Computed values

With r2SCAN, we obtain for SrAs2O6 (P63/mcm) a calculated minimum vertical gap between the valence and conduction bands of 4.62 eV.
With r2SCAN, we obtain for Mn₂CrSe₃S (Cm) a wavenumber shift per unit pressure of the highest-lying mode of 3.0 cm-1/GPa, a Grüneisen parameter of the highest-frequency mode of 0.56, a smallest Gruneisen parameter of phonon modes at 50 cm-1 and above of 0.3 and a K of 57 GPa.